{"compound": "gas-phase reaction BiPh3 → BiPh2 + Ph", "method": "a collision-limit estimate on ωB97M-V//PBE0-D3(BJ)", "remark": "not checked against measurements", "log10 of the upper limit to the high-pressure-limit rate constant (s⁻¹) at 200 °C": -8.1, "log10 of the upper limit to the high-pressure-limit rate constant (s⁻¹) at 300 °C": -3.1, "log10 of the upper limit to the high-pressure-limit rate constant (s⁻¹) at 400 °C": 0.4}
{"compound": "the gas-phase reaction AlBr3(thf) → AlBr3 + THF", "system": "thf: tetrahydrofuran", "method": "a collision-limit estimate on ωB97M(2)//PBE0-D3(BJ)", "remark": "not checked against measurements", "log10 of the upper limit to the high-pressure-limit rate constant (s⁻¹) at 200 °C": 2.0, "log10 of the upper limit to the high-pressure-limit rate constant (s⁻¹) at 300 °C": 4.9, "log10 of the upper limit to the high-pressure-limit rate constant (s⁻¹) at 400 °C": 6.9}
{"compound": "gas-phase reaction [AgEt]2 → 2 AgEt", "method": "a collision-limit estimate on PBE0-D3(BJ)", "remark": "not checked against measurements", "log10 of the upper limit to the high-pressure-limit rate constant (s⁻¹) at 200 °C": 9.5, "log10 of the upper limit to the high-pressure-limit rate constant (s⁻¹) at 300 °C": 10.9, "log10 of the upper limit to the high-pressure-limit rate constant (s⁻¹) at 400 °C": 11.9}
{"compound": "gas-phase reaction ReCp(CO)2(PF3) → ReCp(CO)(PF3) + CO", "method": "a collision-limit estimate on CCSD(T)//PBE0-D3(BJ)", "remark": "not checked against measurements", "log10 of the upper limit to the high-pressure-limit rate constant (s⁻¹) at 200 °C": -13.2, "log10 of the upper limit to the high-pressure-limit rate constant (s⁻¹) at 300 °C": -7.8, "log10 of the upper limit to the high-pressure-limit rate constant (s⁻¹) at 400 °C": -4.0}
{"compound": "gas-phase reaction YCl2(NHMe) → YCl2 + NHMe", "method": "a collision-limit estimate on ωB97M(2)//PBE0-D3(BJ)", "remark": "not checked against measurements", "log10 of the upper limit to the high-pressure-limit rate constant (s⁻¹) at 200 °C": -24.1, "log10 of the upper limit to the high-pressure-limit rate constant (s⁻¹) at 300 °C": -16.6, "log10 of the upper limit to the high-pressure-limit rate constant (s⁻¹) at 400 °C": -11.4}
{"compound": "the gas-phase reaction CuCl(PH3) → CuCl + PH3", "method": "a collision-limit estimate on r²SCAN-D4//PBE0-D3(BJ)", "remark": "not checked against measurements", "log10 of the upper limit to the high-pressure-limit rate constant (s⁻¹) at 200 °C": -4.7, "log10 of the upper limit to the high-pressure-limit rate constant (s⁻¹) at 300 °C": -0.9, "log10 of the upper limit to the high-pressure-limit rate constant (s⁻¹) at 400 °C": 1.8}
{"compound": "the gas-phase reaction [In(SH)3]2 → 2 In(SH)3", "method": "a collision-limit estimate on r²SCAN-D4//PBE0-D3(BJ)", "remark": "not checked against measurements", "log10 of the upper limit to the high-pressure-limit rate constant (s⁻¹) at 200 °C": 5.6, "log10 of the upper limit to the high-pressure-limit rate constant (s⁻¹) at 300 °C": 7.9, "log10 of the upper limit to the high-pressure-limit rate constant (s⁻¹) at 400 °C": 9.5}
{"compound": "gas-phase reaction Cu(hfac)(NCMe) → Cu(hfac) + MeCN", "system": "NCMe: acetonitrile, hfac: hexafluoroacetylacetonato", "method": "a collision-limit estimate on r²SCAN-D4//PBE0-D3(BJ)", "remark": "not checked against measurements", "log10 of the upper limit to the high-pressure-limit rate constant (s⁻¹) at 200 °C": -1.7, "log10 of the upper limit to the high-pressure-limit rate constant (s⁻¹) at 300 °C": 1.5, "log10 of the upper limit to the high-pressure-limit rate constant (s⁻¹) at 400 °C": 3.7}